Computed values

elementary step Ti(NH)I2* → TiI2* + NH* on TiN(100) with mixed N/Ti termination | optB88-vdW//rev-vdW-DF2 (remark: the same calculation in rev-vdW-DF2 missed its lab check; the saddle has no imaginary mode on a rigid slab) | activation barrier from the adsorbed reactant: 2.51 eV
reaction MoO(OH)* → MoO* + OH* on Mo/Si-terminated tetragonal MoSi2(110) | r2SCAN+rVV10//rev-vdW-DF2 (remark: the same calculation in rev-vdW-DF2 missed its lab check) | activation barrier from the adsorbed reactant: 1.90 eV
ring-opening reaction of cyclo[CCCH2CH2CCCH2CH]* to adsorbed CCH2CH2CCCH2CHC over Ru(0001) | r2SCAN+rVV10//rev-vdW-DF2 (remark: the same calculation in rev-vdW-DF2 missed its lab check) | activation barrier from the adsorbed reactant: 0.43 eV
SiH2F* → SiHF* + H* on the Si-terminated NiSi2(111) surface | RPBE//rev-vdW-DF2 | activation barrier from the adsorbed reactant: 0.72 eV
the reaction Rh(cyclo[CCHCHCHCH])* → Rh* + cyclo[CCHCHCHCH]* on Rh(111) | rev-vdW-DF2 (remark: this method missed its lab check) | activation barrier from the adsorbed reactant: 0.92 eV
reaction AlCpI* → AlI* + (Cp)* on Al/Sc-terminated Al3Sc(111) | r2SCAN+rVV10//rev-vdW-DF2 (remark: the same calculation in rev-vdW-DF2 missed its lab check) | activation barrier from the adsorbed reactant: 0.27 eV
CH3C(CH2)N* dissociation into CH3CCH2* and N* on the N-terminated ε-TaN(10-11) surface | optB88-vdW//rev-vdW-DF2 (remark: the same calculation in rev-vdW-DF2 missed its lab check) | activation barrier from the adsorbed reactant: 1.48 eV
elementary step CH3C(CH)OH* + * → CH3C(CH)O* + H* on Mo(110) | RPBE//rev-vdW-DF2 | activation barrier from the adsorbed reactant: 0.49 eV
*AlHF → *AlH + *F on the Al/Co-terminated CoAl(110) facet | optB88-vdW//rev-vdW-DF2 (remark: the same calculation in rev-vdW-DF2 missed its lab check) | activation barrier from the adsorbed reactant: 1.43 eV
reaction Ir(C2H4)(Cp)* → Ir(Cp)* + C2H4* on Ir(211) | r2SCAN+rVV10//rev-vdW-DF2 (remark: the same calculation in rev-vdW-DF2 missed its lab check) | activation barrier from the adsorbed reactant: 0.33 eV
reaction AlCpI2* → AlCpI* + I* on Al-terminated Al3Ta(110) | r2SCAN+rVV10//rev-vdW-DF2 (remark: the same calculation in rev-vdW-DF2 missed its lab check; the top lies below the separated reactants or products) | activation barrier from the adsorbed reactant: 0.28 eV | energy of the transition state relative to the gas-phase reactant: -2.30 eV
surface reaction CH3CHCHCH* → CH3CCHCH* + H* on the Si-terminated PtSi(011) surface (axes b < a < c) | rev-vdW-DF2 (remark: this method missed its lab check; the barrier may be too low, as DFT didn't follow the whole path) | activation barrier from the adsorbed reactant: 1.31 eV
the reaction CH2CC* → CHCC* + H* on Sc/Si-terminated ScSi(010) (axes c < a < b) | rev-vdW-DF2 (remark: this method missed its lab check) | activation barrier from the adsorbed reactant: 1.22 eV
CHCHCHC* ⟶ CCHCHC* + H* at the Al-terminated (110) facet of γ-phase TiAl | r2SCAN+rVV10//rev-vdW-DF2 (remark: the same calculation in rev-vdW-DF2 missed its lab check; the slab's lower magnetic state isn't used) | activation barrier from the adsorbed reactant: 0.65 eV
reaction Mo(N(CH3)2)(NH3)* → Mo(HN(CH3)2)(NH2)* on Mo/N-terminated β-Mo2N(001) | r2SCAN+rVV10//rev-vdW-DF2 (remark: the same calculation in rev-vdW-DF2 missed its lab check) | activation barrier from the adsorbed reactant: 1.51 eV
reaction H2* → 2 H* on Al/Ni-terminated NiAl(110) precovered with 7.5 Cl per nm², surface cell area 0.94 nm² | r2SCAN+rVV10//rev-vdW-DF2 (remark: the same calculation in rev-vdW-DF2 missed its lab check on clean surfaces' barriers) | activation barrier from the adsorbed reactant: 0.05 eV | reverse activation barrier from the separately adsorbed products: 0.54 eV | energy of the transition state relative to the gas-phase reactant: -0.35 eV
cyclo[C(CHCH3)CHCHCHCH]* → cyclo[C(CHCH2)CHCHCHCH]* + H* on Si-terminated IrSi(011) (b < a < c) | rev-vdW-DF2 (remark: this method missed its lab check) | activation barrier from the adsorbed reactant: 1.21 eV | energy of the transition state relative to the gas-phase reactant: -1.05 eV
the reaction CoH(PF3)* → Co(PF3)* + H* on Co(0001) | RPBE//rev-vdW-DF2 (remark: a ligand is bound by another atom than usual) | activation barrier from the adsorbed reactant: 0.09 eV
elementary step CH3N(CH2)CH2O* + * → CH3N(CH2)CHO* + H* on Cu(111) | optB88-vdW//rev-vdW-DF2 (remark: the same calculation in rev-vdW-DF2 missed its lab check) | activation barrier from the adsorbed reactant: 0.63 eV
reaction AlH(CH3CH(CH3)O)* → Al(CH3CH(CH3)O)* + H* on Al-terminated Al3Ti(110) | optB88-vdW//rev-vdW-DF2 (remark: the same calculation in rev-vdW-DF2 missed its lab check) | activation barrier from the adsorbed reactant: 0.89 eV
CH2OH* dissociation into HCHO* and H* on the Si-terminated C49-TiSi2(021) surface (a < c < b) | RPBE//rev-vdW-DF2 | activation barrier from the adsorbed reactant: 0.77 eV
reaction Cu(dmap)2* → Cu(CH3N(CH3)CH2CH(CH2)O)(dmap)* + H* on Al-terminated θ-CuAl2(001) precovered with 21.9 Cu per nm², 1.83 nm² cell, dmap: 1-dimethylamino-2-propoxide | r2SCAN+rVV10//rev-vdW-DF2 (remark: the same calculation in rev-vdW-DF2 missed its lab check on clean surfaces' barriers; the surface itself rearranges; a bond is so stretched that an adsorbate may be little more than its pieces; the layer has a lower arrangement that the search missed; the barrier may be far too high, as the path may not begin at the reactant's lowest pose; the layer rearranges into a lower form than its reference; the layer is metastable) | activation barrier from the adsorbed reactant: 1.97 eV
elementary step cyclo[CH(SiCl)CHCHCHCH]_ads → Cp_ads + SiCl_ads at the nickel/silicon-terminated NiSi(111) surface | RPBE//rev-vdW-DF2 (remark: the saddle has no imaginary mode on a rigid slab) | activation barrier from the adsorbed reactant: 0.49 eV
SiH2SiH2* dissociation to 2 SiH2* on the Si termination of TaSi2(10-12) | optB88-vdW//rev-vdW-DF2 (remark: the same calculation in rev-vdW-DF2 missed its lab check; an adsorbate has partly split) | activation barrier from the adsorbed reactant: 0.27 eV